First-principles data

crystal; symmetry; case; measured; functional; result
Sn4S5; I4/m; -; -; HSE06+D3; "mass per unit volume 5.06 g/cm³; formation energy ΔEcp relative to the most competing phases 132 meV atom⁻¹"
Mn3C2; R-3c; -; -; r²SCAN; "mass per unit volume 6.57 g/cm³; formation energy ΔEcp relative to the most competing phases 61 meV atom⁻¹; cohesive energy (E_coh) 4.99 eV/atom; DOS at the Fermi level 0.24 per eV per atom"
Re12Rh6Pt48N; C2/m; no spin; -; r²SCAN; "mass per unit volume 20.35 g/cm³; cohesive energy (E_coh) 6.05 eV/atom; DOS at the Fermi level 0.808 per eV per atom"
ordered MgSe0.2S0.8; R-3m; -; -; r2SCAN+rVV10; "mass per unit volume 3.03 g/cm³; formation energy ΔEcp relative to the most competing phases 8 meV atom⁻¹; cohesive energy (E_coh) 4.05 eV/atom"
Mn2HfSe6; P-3m1; -; -; r2SCAN+U; "mass per unit volume 5.84 g/cm³; formation energy ΔEcp relative to the most competing phases 92 meV atom⁻¹; DOS at the Fermi level 0.24 per eV per atom"
Y4TaN5; I4; -; -; r2SCAN+rVV10; "mass per unit volume 7.42 g/cm³; formation energy ΔEcp relative to the most competing phases 61 meV atom⁻¹; cohesive energy (E_coh) 6.82 eV/atom; DOS at the Fermi level 0.22 per eV per atom"
NdMn4Si2; Cmmm; -; -; r²SCAN; "mass per unit volume 5.77 g/cm³; formation energy ΔEcp relative to the most competing phases 28 meV atom⁻¹; DOS at the Fermi level 0.60 per eV per atom"
Zr2Co2Ga; Immm; -; -; r²SCAN; "mass per unit volume 7.69 g/cm³; formation energy ΔEcp relative to the most competing phases 52 meV atom⁻¹; cohesive energy (E_coh) 5.13 eV/atom; DOS at the Fermi level 0.67 per eV per atom"
FeCo4Al; C2/m; -; -; r²SCAN; "mass per unit volume 7.74 g/cm³; formation energy ΔEcp relative to the most competing phases 57 meV atom⁻¹; cohesive energy (E_coh) 4.72 eV/atom; DOS at the Fermi level 0.73 per eV per atom"
Ba3Si6O12N2; P-3; -; -; r²SCAN; "mass per unit volume 4.18 g/cm³; formation energy ΔEcp relative to the most competing phases -14 meV atom⁻¹; cohesive energy (E_coh) 6.31 eV/atom"
cadmium selenide; P4/nmm; -; CdSe (P63mc): density 5.75 g/cm³ (300 K), cohesive energy 484 kJ/mol, or 2.51 eV per atom (heats of formation); r2SCAN+rVV10; "mass per unit volume 6.44 g/cm³; cohesive energy (E_coh) 2.60 eV/atom"
chalcopyrite silver indium sulfide; I-42d; -; density 5 g/cm³ (chalcopyrite, low-temperature form); r2SCAN+rVV10; "mass per unit volume 4.91 g/cm³; formation energy ΔEcp relative to the most competing phases -11 meV atom⁻¹; cohesive energy (E_coh) 3.53 eV/atom"
ZrAsS; Immm; -; -; r2SCAN+rVV10; "mass per unit volume 5.73 g/cm³; formation energy ΔEcp relative to the most competing phases -54 meV atom⁻¹; cohesive energy (E_coh) 5.49 eV/atom; DOS at the Fermi level 0.19 per eV per atom"
monoclinic barium orthotitanate; -; -; density 5.3 g/cm³ (pycnometric); GGA-PBEsol; "mass per unit volume 5.30 g/cm³; formation energy ΔEcp relative to the most competing phases -10 meV atom⁻¹"
Mg2VO3; P-3m1; -; -; r2SCAN+U; "mass per unit volume 4.28 g/cm³; formation energy ΔEcp relative to the most competing phases -1 meV atom⁻¹"
CaPdIn; P-62m; -; -; r²SCAN; "mass per unit volume 6.42 g/cm³; formation energy ΔEcp relative to the most competing phases 23 meV atom⁻¹; cohesive energy (E_coh) 3.61 eV/atom; DOS at the Fermi level 0.59 per eV per atom"
Ba23Sr8LaO32; P4/mmm; -; -; r2SCAN0; "mass per unit volume 5.87 g/cm³; formation energy ΔEcp relative to the most competing phases 43 meV atom⁻¹"
ordered In0.125Ga0.875As; F-43m; -; -; r²SCAN; "mass per unit volume 5.32 g/cm³; formation energy ΔEcp relative to the most competing phases 14 meV atom⁻¹; cohesive energy (E_coh) 3.26 eV/atom"
Ca5Zr3F22; P21212; -; -; r2SCAN+rVV10; "mass per unit volume 4.12 g/cm³; formation energy ΔEcp relative to the most competing phases -10 meV atom⁻¹; cohesive energy (E_coh) 5.84 eV/atom"
Sr2CrO4; Immm; -; -; r2SCAN+U; mass per unit volume 5.30 g/cm³
double perovskite lanthanum nickel manganite; P21/c; -; -; r2SCAN+U; "mass per unit volume 6.93 g/cm³; formation energy ΔEcp relative to the most competing phases -49 meV atom⁻¹"
Al4Zr16CN12; P63mc; NSP calculation; -; r²SCAN; "mass per unit volume 6.32 g/cm³; cohesive energy (E_coh) 6.66 eV/atom; DOS at the Fermi level 0.18 per eV per atom"
Tl9NdTe6; I4/m; -; -; r2SCAN+rVV10; "mass per unit volume 8.70 g/cm³; formation energy ΔEcp relative to the most competing phases -8 meV atom⁻¹"
YHf7O16; Fm-3m; -; -; r2SCAN0; "mass per unit volume 10.12 g/cm³; formation energy ΔEcp relative to the most competing phases 151 meV atom⁻¹"
SrRu2O6; P-31m; -; -; r²SCAN; "mass per unit volume 5.17 g/cm³; formation energy ΔEcp relative to the most competing phases -46 meV atom⁻¹; cohesive energy (E_coh) 5.16 eV/atom"
rock-salt manganese mononitride; Fm-3m; -; -; r²SCAN; "mass per unit volume 6.23 g/cm³; formation energy ΔEcp relative to the most competing phases -97 meV atom⁻¹; cohesive energy (E_coh) 4.60 eV/atom; DOS at the Fermi level 0.30 per eV per atom"
K3SmSb2O6; P-3m1; -; -; r²SCAN; "mass per unit volume 4.36 g/cm³; formation energy ΔEcp relative to the most competing phases -46 meV atom⁻¹"
Ag2CdSiO4; I-4; -; -; r2SCAN+rVV10; "mass per unit volume 6.67 g/cm³; formation energy ΔEcp relative to the most competing phases 70 meV atom⁻¹; cohesive energy (E_coh) 4.46 eV/atom"
CdZrF6; R-3; no spin; -; r2SCAN+rVV10; "mass per unit volume 4.40 g/cm³; cohesive energy (E_coh) 5.03 eV/atom"
Mg8Rh4B; Fd-3m; -; -; r²SCAN; "mass per unit volume 4.57 g/cm³; formation energy ΔEcp relative to the most competing phases -20 meV atom⁻¹; cohesive energy (E_coh) 3.65 eV/atom; DOS at the Fermi level 0.41 per eV per atom"
Ni5Ga3; Cmmm; -; -; r²SCAN; "mass per unit volume 9.08 g/cm³; formation energy ΔEcp relative to the most competing phases -3 meV atom⁻¹; cohesive energy (E_coh) 4.33 eV/atom; DOS at the Fermi level 0.48 per eV per atom"
CsDyMo2O8; Pccm; no spin; -; r2SCAN+rVV10; mass per unit volume 5.42 g/cm³